Calculated properties

Calculations on CaYPt2 (P4/mmm) (+1.5% uniaxial strain along [001]) with DFT (LDA) yield a mean atomic volume of 20 Å³ per atom. Calculations on Mg2PdO4 (Cmmm) with DFT-HSE06 yield a ΔHf of -1.8 eV per atom.